compound & case & theory & remark & result \\
\hline
substrate-free ZrO$_{2}$ film 5 cation layers thick, cut parallel to the (101) plane of the tetragonal P42/nmc crystal & indexing cell 3.6 × 3.6 × 5.2 Å, biaxial strain: -1.5%, adsorbates: none & r2SCAN+rVV10 & not checked against measurements & mean bond length in cation layer 1 (counted from the surface, mean of both faces) 2.166 Å; mean bond length in cation layer 2 (counted from the surface, mean of both faces) 2.163 Å; mean bond length in cation layer 3 (counted from the surface, mean of both faces) 2.162 Å \\
a free-standing (001) film of 12 cation layers cut from polar orthorhombic (Pca21) HfO2 & polar axis c, with 1 × (F⁻ added on the positive face and O replaced by F on the negative face) per 26 Å² cell & r2SCAN+rVV10 & not checked against measurements & mean bond length in cation layer 1 (counted from the polarization's positive face) 2.059 Å; mean bond length in cation layer 2 (counted from the polarization's positive face) 2.139 Å; mean bond length in cation layer 3 (counted from the polarization's positive face) 2.132 Å; mean bond length in cation layer 4 (counted from the polarization's positive face) 2.132 Å; mean bond length in cation layer 5 (counted from the polarization's positive face) 2.131 Å; mean bond length in cation layer 6 (counted from the polarization's positive face) 2.131 Å \\
isolated slab with 5 metal-atom layers built from bulk P21/c Hf$_{0.5}$Zr$_{0.5}$O$_{2}$ in the (111) orientation & 1 NH$_{3}$ adsorbed on each side of the slab per 49 Å² cell, alternating Hf and Zr cation planes & r2SCAN+rVV10 & not checked against measurements & mean bond length in cation layer 1 (counted from the surface, mean of both faces) 2.123 Å; mean bond length in cation layer 2 (counted from the surface, mean of both faces) 2.130 Å; mean bond length in cation layer 3 (counted from the surface, mean of both faces) 2.132 Å \\
free-standing (110) film of 10 cation layers cut from zinc blende (F-43m) ZnO & bare slab, Miller indices for a 4.5 × 4.5 × 4.5 Å cell & r2SCAN+rVV10 & not checked against measurements & mean bond length in cation layer 1 (counted from the surface, mean of both faces) 1.877 Å; mean bond length in cation layer 2 (counted from the surface, mean of both faces) 1.968 Å; mean bond length in cation layer 3 (counted from the surface, mean of both faces) 1.972 Å; mean bond length in cation layer 4 (counted from the surface, mean of both faces) 1.969 Å; mean bond length in cation layer 5 (counted from the surface, mean of both faces) 1.968 Å \\